Tm₃As₂S₃ (I4/mmm)
functional: DFT (PBEsol)
PBEsol gap of the bands other than f, at the valence in the Hubbard-I limit: 0.0 eV

Tm₂BeB₃C₂ (Pmc2₁)
functional: DFT (PBEsol)
PBEsol gap of the bands other than f, at the valence in the Hubbard-I limit: 0.0 eV